At the r2SCAN level, IrAl3 (P63/mmc) shows a crystallographic density D_x of 7.42 g/cc, an energy relative to competing phases of -15 meV per atom, a cohesion energy of 5.22 eV/atom and a total density of states (TDOS) at E_F of 0.22 per eV per atom.
According to HSE06, as a correction to r2SCAN+rVV10, the (100) face of Li2HgSBr2 (Cmc21, No. 36) (remark: from the mean of two faces 0.3 eV apart; about 0.4 eV more on a face of like energy) has an ionisation energy calculated with HSE06 of 7.23 eV and an EA (HSE06, most stable surface) of 2.65 eV.
At the PBEsol level, the (011) surface of CrB-type HfAl (Cmcm) shows a surface formation energy of 2.05 J/m2.
At the HSE06 level, a neutral O vacancy defect in ilmenite cadmium metastannate (R-3, No. 148) (O-rich) shows a defect formation energy of 3.84 eV.
At the r2SCAN level, KGe3As3 (Pnma, No. 62) shows a net magnetization of 0.00 μB/atom.
According to LDA, rocksalt hafnium nitride has an E_form of -2.11 eV/atom. Experiment gives it a formation enthalpy of -88.2 kcal/mol, or -1.91 eV/atom (B1, 298 K).
According to r2SCAN+rVV10, CuCSO3F3 (R-3, No. 148) has a net magnetization of 0.00 μB/atom.
At the G0W0@r2SCAN (with r2SCAN's spin-orbit coupling added) level, chalcopyrite silver aluminum sulfide shows a calculated minimum direct gap minus fundamental gap from G0W0 with spin-orbit coupling of 0.00 eV.